Within r2SCAN, the (11-20) surface of Li8TaNb7O24 (R3) (ending in half a plane of O over half a plane of O and 2 O, from the bulk band edges) is found to have an electron affinity χ of 4.5 eV.
The (001) surface of C8H6Br2Cl2CuN4 (P21/c) (H (out of NH) termination above C, N (out of NH), H, C, C, Cl, NBr, C, CuH2, C, NBr, Cl, C, C, H, NH, C, C, NH and H, from the bulk band edges) was studied in r2SCAN+rVV10, where its electron affinity χ equals 4.3 eV.
The (10-11) surface of huntite-type neodymium iron borate (O termination above O and Fe, from the bulk band edges) was studied in r2SCAN+U (remark: 4f levels left out), where its electron affinity χ equals 4.8 eV.
The (101) surface of Tl5Te2Cl (I4/mcm) (half a plane of Tl termination above Te, Tl, Cl, Tl, Te and 3 Tl, from the bulk band edges) was studied in r2SCAN+rVV10, where its electron affinity χ equals 3.7 eV.
Within HSE06, the (001) surface of chalcopyrite MgGeSb2 (half a plane of Sb termination above MgGe, from the bulk band edges) is found to have an electron affinity χ of 4.0 eV.
Within r2SCAN, the (100) surface of mullite-type Bi2Al4O9 (Bi termination above AlO2, from the bulk band edges) is found to have an electron affinity χ of 1.8 eV.
Within r2SCAN, the (10-11) surface of hexagonal plutonium(III) hydride (P63/mmc) (H termination above 2 H, from the bulk band edges) is found to have an electron affinity χ of 3.8 eV.
Within r2SCAN, the (001) surface of Rb2Cu2TiS4 (P42/mcm) (ending in half a plane of Rb over 2 S, from the bulk band edges) (remark: The ionisation energy lies outside the usual range, so it may be wrong) is found to have an electron affinity χ of -0.1 eV.